{"compound": "amorphous 3:2:1 indium-gallium-zinc oxide", "system": "In atom (bonded to 6 O; 3.07 Å from the defect) at interstitial H (charge +1; as a hydroxyl; nearest metals Ga at 2.4 Å, In at 2.6 Å, In at 2.9 Å, In at 2.9 Å and In at 3.1 Å)", "method": "LAK on r2SCAN geometries", "remark": "such values missed their lab check, which had only other elements; a learned potential made the glass; includes a lasting rearrangement of the glass", "nuclear quadrupole interaction constant C_Q(¹¹⁵In) [MHz]": 289}
{"compound": "amorphous InGaZnO4 quenched at 3 K/ps", "system": "In atom (bonded to 5 O; 2.51 Å from the defect) at an O vacancy holding two H (charge 0; as two H on metals; the missing O was bonded to 1 In, 1 Ga and 2 Zn; nearest metals Ga at 1.9 Å, Zn at 2.2 Å, In at 2.4 Å, Zn at 2.5 Å and Ga at 3.5 Å)", "method": "DFT (r2SCAN)", "remark": "such values missed their lab check, which had only other elements; a learned potential made the glass", "nuclear quadrupole interaction constant C_Q(¹¹⁵In) [MHz]": -194, "asymmetry parameter of the nuclear quadrupole interaction": 0.35}
{"compound": "amorphous In2O3", "system": "In atom (bonded to 6 O; 3.79 Å from the defect) at an O vacancy (charge 0; the missing O was bonded to 4 In; nearest metals In at 1.6 Å, In at 1.8 Å, In at 2.4 Å, In at 2.5 Å and In at 3.7 Å)", "method": "HSE06 on r2SCAN geometries", "remark": "such values missed their lab check, which had only other elements; a learned potential made the glass", "nuclear quadrupole interaction constant C_Q(¹¹⁵In) [MHz]": 162}
{"compound": "In-Ga-O in the amorphous phase (In:Ga at. ratio 3:1)", "system": "In atom (bonded to 4 O and 1 H; to 5 O without the defect; 2.03 Å from the defect) at an O vacancy holding one H (charge -1; as H on metal; the missing O was bonded to 4 In; nearest metals Ga at 1.6 Å, In at 2.2 Å, In at 2.3 Å, In at 2.6 Å and In at 3.7 Å)", "method": "LAK on r2SCAN geometries", "remark": "such values missed their lab check, which had only other elements; a learned potential made the glass; it may ionize in a larger cell; metals trap two of the electrons, and in HSE06 such forms are almost never as stable as charge +1", "nuclear quadrupole interaction constant C_Q(¹¹⁵In) [MHz]": 284}
{"compound": "amorphous 4:1:1 indium-gallium-zinc oxide", "system": "In atom (bonded to 5 O; 3.27 Å from the defect) at an O vacancy holding two H (charge 0; as two H on metals; the missing O was bonded to 4 In; nearest metals In at 2.2 Å, In at 2.2 Å, In at 2.2 Å, In at 2.3 Å and In at 3.7 Å)", "method": "LAK on r2SCAN geometries", "remark": "such values missed their lab check, which had only other elements; a learned potential made the glass; includes a lasting rearrangement of the glass", "nuclear quadrupole interaction constant C_Q(¹¹⁵In) [MHz]": 221}
{"compound": "In-Ga-O in the amorphous phase (In:Ga at. ratio 1:5)", "system": "In atom (bonded to 5 O at 2.06 to 2.41 Å), undefected host, quenched structure no. 1", "method": "DFT (r2SCAN)", "remark": "such values missed their lab check, which had only other elements; a learned potential made the glass; the sign means little, as η is near 1", "nuclear quadrupole interaction constant C_Q(¹¹⁵In) [MHz]": -129, "asymmetry parameter of the nuclear quadrupole interaction": 0.99}
{"compound": "amorphous 10:1:1 indium-gallium-zinc oxide", "system": "In atom (bonded to 6 O at 2.15 to 2.25 Å), undefected host, quenched structure no. 1", "method": "HSE06 on r2SCAN geometries", "remark": "such values missed their lab check, which had only other elements; a learned potential made the glass", "nuclear quadrupole interaction constant C_Q(¹¹⁵In) [MHz]": 150}
{"compound": "amorphous In-Zn oxide (In:Zn = 1:1)", "system": "In atom (bonded to 6 O at 2.09 to 2.35 Å), defect-free, quenched sample 1", "method": "LAK on r2SCAN geometries", "remark": "such values missed their lab check, which had only other elements; a learned potential made the glass", "nuclear quadrupole interaction constant C_Q(¹¹⁵In) [MHz]": -140}
{"compound": "In-Zn-O in the amorphous phase (In:Zn at. ratio 1:3)", "system": "In atom (bonded to 5 O; 3.70 Å from the defect) at an O vacancy holding one H (charge -1; as H on metal; the missing O was bonded to 1 In and 3 Zn; nearest metals Zn at 1.5 Å, Zn at 2.0 Å, Zn at 2.1 Å, In at 2.1 Å and In at 3.5 Å)", "method": "DFT (r2SCAN)", "remark": "such values missed their lab check, which had only other elements; a learned potential made the glass; it may ionize in a larger cell; metals trap two of the electrons, and in HSE06 such forms are almost never as stable as charge +1", "nuclear quadrupole interaction constant C_Q(¹¹⁵In) [MHz]": -162, "asymmetry parameter of the nuclear quadrupole interaction": 0.88}
{"compound": "In-Zn-O in the amorphous phase (In:Zn at. ratio 5:1)", "system": "In atom (bonded to 6 O; to 5 O without the defect; 2.84 Å from the defect) at interstitial H (charge -1; as a hydroxyl; nearest metals In at 2.7 Å, In at 2.8 Å, In at 2.8 Å, In at 2.8 Å and In at 2.9 Å)", "method": "LAK on r2SCAN geometries", "remark": "such values missed their lab check, which had only other elements; a learned potential made the glass; metals trap two of the electrons, and in HSE06 such forms are almost never as stable as charge +1; includes a lasting rearrangement of the glass", "nuclear quadrupole interaction constant C_Q(¹¹⁵In) [MHz]": 194}
{"compound": "amorphous 1:2:1 indium-gallium-zinc oxide", "system": "In atom (bonded to 5 O at 2.01 to 2.23 Å), undefected host, quenched structure no. 4", "method": "LAK on r2SCAN geometries", "remark": "such values missed their lab check, which had only other elements; a learned potential made the glass", "nuclear quadrupole interaction constant C_Q(¹¹⁵In) [MHz]": -265}
{"compound": "In-Zn-O in the amorphous phase (In:Zn at. ratio 1:5)", "system": "In atom (bonded to 4 O and 1 H; to 5 O without the defect; 1.98 Å from the defect) at an O vacancy holding one H (charge +1; as H on metal; the missing O was bonded to 1 In and 4 Zn; nearest metals Zn at 1.8 Å, Zn at 2.2 Å, In at 2.2 Å, Zn at 2.6 Å and Zn at 2.7 Å)", "method": "LAK on r2SCAN geometries", "remark": "such values missed their lab check, which had only other elements; a learned potential made the glass", "nuclear quadrupole interaction constant C_Q(¹¹⁵In) [MHz]": 207}
{"compound": "In-Zn-O in the amorphous phase (In:Zn at. ratio 2:1)", "system": "In atom (bonded to 6 O at 2.10 to 2.62 Å), undefected host, quenched structure no. 1", "method": "DFT (r2SCAN)", "remark": "such values missed their lab check, which had only other elements; a learned potential made the glass; the sign means little, as η is near 1", "nuclear quadrupole interaction constant C_Q(¹¹⁵In) [MHz]": 201, "asymmetry parameter of the nuclear quadrupole interaction": 0.91}
{"compound": "amorphous 2:3:1 indium-gallium-zinc oxide", "system": "In atom (bonded to 6 O; 3.03 Å from the defect) at interstitial H (charge -1; as H on metal; nearest metals In at 1.8 Å, In at 2.1 Å, Ga at 2.9 Å, In at 3.0 Å and Ga at 3.4 Å)", "method": "LAK on r2SCAN geometries", "remark": "such values missed their lab check, which had only other elements; a learned potential made the glass; usually not the lowest form at this charge", "nuclear quadrupole interaction constant C_Q(¹¹⁵In) [MHz]": -148}
{"compound": "amorphous 3:1:1 indium-gallium-zinc oxide", "system": "In atom (bonded to 7 O; to 6 O without the defect; 3.44 Å from the defect) at interstitial H (charge -1; as H on metal; nearest metals Ga at 1.6 Å, Ga at 2.1 Å, Ga at 3.1 Å, In at 3.2 Å and In at 3.2 Å)", "method": "DFT (r2SCAN)", "remark": "such values missed their lab check, which had only other elements; a learned potential made the glass; usually not the lowest form at this charge", "nuclear quadrupole interaction constant C_Q(¹¹⁵In) [MHz]": 217, "asymmetry parameter of the nuclear quadrupole interaction": 0.57}
{"compound": "In-Zn-O in the amorphous phase (In:Zn at. ratio 1:2)", "system": "In atom (bonded to 6 O; 3.49 Å from the defect) at an O vacancy (charge 0; the missing O was bonded to 2 In and 2 Zn; nearest metals In at 1.5 Å, Zn at 1.9 Å, In at 2.6 Å, Zn at 3.0 Å and Zn at 3.0 Å)", "method": "DFT (r2SCAN)", "remark": "such values missed their lab check, which had only other elements; a learned potential made the glass; the sign means little, as η is near 1", "nuclear quadrupole interaction constant C_Q(¹¹⁵In) [MHz]": 118, "asymmetry parameter of the nuclear quadrupole interaction": 0.92}